Simulation summary

Q: What does linear response in r2SCAN give for InRh3Ca2 (R-3m, #166) (spin-orbit: if heavy)?
A: The electron-phonon mass enhancement parameter λ is 0.52.